{"compound": "Ti2RhNiSb2", "space_group": "R3m", "system": "neutral Ni vacancy, 24-atom cell", "method": "DFT-PBEsol", "density of electronic states g(E) within roughly 0.4 eV on either side of the Fermi level [states/eV per atom]": 0.610}
{"compound": "Cu4ZnAl3", "space_group": "Pmma", "method": "DFT (r2SCAN)", "density of electronic states g(E) within roughly 0.4 eV on either side of the Fermi level [states/eV per atom]": 0.189}
{"compound": "Y2Pd4ZnSi3", "space_group": "P-4m2", "system": "neutral interstitial yttrium, 30-site supercell", "method": "hybrid DFT (HSE06)", "density of electronic states g(E) within roughly 0.4 eV on either side of the Fermi level [states/eV per atom]": 0.343}
{"compound": "C54 titanium disilicide", "system": "silver on the silicon site, on 1 of 24 sublattice sites", "method": "DFT-PBEsol", "density of electronic states g(E) within roughly 0.4 eV on either side of the Fermi level [states/eV per atom]": 0.441}